Simulation summary

formula	symmetry	case	theory	distance from the H atom to its nearest neighbour, Al (charge -2) [Å]	displacement of the H atom from the lattice site (charge -2) [Å]
ordered In₀.₂₅Al₀.₇₅As	P4̄3m	H_As center, an ordered alloy	DFT (r2SCAN)	1.60	1.12